Formula & Symmetry & Theory & Remark & Result \\
\hline
GaInAu & P4/nmm & r²SCAN & - & number of 4s electrons per gallium atom in filled states 1.3; occupied Ga 4s band center relative to the Fermi level -6.12 eV; number of 4p electrons per gallium atom in filled states 2.0; occupied Ga 4p band center relative to the Fermi level -3.77 eV \\
BiY3Se2 & P-3m1 & r2SCAN+rVV10 & metallic, and in good metals electrons carry most of the heat & κe at room temperature (Wiedemann–Franz, r2SCAN) 13 W m⁻¹ K⁻¹; Pugh ratio (K/G) 1.97; longitudinal wave velocity 4.36 km s⁻¹; S-wave velocity VS 2.40 km s⁻¹; average elastic wave velocity vm 2.67 km s⁻¹; characteristic Debye temperature Θ 269 K; minimum lattice thermal conductivity 0.58 W m⁻¹ K⁻¹ \\
Ni16V6Si7 G-phase & - & r²SCAN & - & magnetic polarization J 0.12 T; spin polarisation at the Fermi level -4 % \\
Rh2HfMg & Fm-3m & r²SCAN & - & nearest-neighbour bond length d(Hf–Rh) 2.74 Å; nearest-neighbour bond length d(Mg–Rh) 2.74 Å \\
ZrMnCa2O6 & P21/c & r2SCAN+U & - & effective mass of electrons along the crystallographic a axis 0.48 m₀; me* along b 0.51 m₀; electron effective mass perpendicular to the ab plane 12 m₀ \\
Ti4CP2 & Pbam & r²SCAN & - & number of 3d electrons per titanium atom in filled states 2.9; occupied Ti 3d band center relative to the Fermi level -2.40 eV; number of 2p electrons per carbon atom in filled states 3.4; occupied C 2p band center relative to the Fermi level -3.61 eV; number of 3p electrons per phosphorus atom in filled states 3.9; occupied P 3p band center relative to the Fermi level -3.98 eV \\
Au9Ag2La3 & Immm & r²SCAN & - & La 5d PDOS at EF (states/eV/La atom) 0.80; La 4f PDOS at EF (states/eV/La atom) 0.12; Ag 4d PDOS at EF (states/eV/Ag atom) 0.038; Au 5d PDOS at EF (states/eV/Au atom) 0.062 \\
Al2Ca6N & I4/mmm & r²SCAN & - & unscreened Drude plasma energy 3.47 eV; lowest of the three principal unscreened plasma energies 3.21 eV; lowest plasmon energy 1.10 eV; width of the transparent window on the high-energy side of the plasmon 0.00 eV; solar absorptance at zero transmittance 54 %; T_lum (film thickness 10 nm) 36 % \\
V2Ni3Pt4 & C2/m & r²SCAN & - & bulk elastic modulus 258 GPa \\
IrCr2MnO8 & Cmmm & r2SCAN+U & - & magnetic polarization J 0.59 T; spin polarisation at the Fermi level 88 % \\
Mg2TcGa3 & R-3m & r²SCAN & - & Tc 4d PDOS at EF (states/eV/Tc atom) 0.97; Ga 4s PDOS at EF (states/eV/Ga atom) 0.026; Ga 4p PDOS at EF (states/eV/Ga atom) 0.21 \\
IrPtCuS4 & Imma & r²SCAN & - & number of 3p electrons per sulfur atom in filled states 4.5; centre of gravity of the occupied S 3p states with respect to the top of the valence band -4.47 eV \\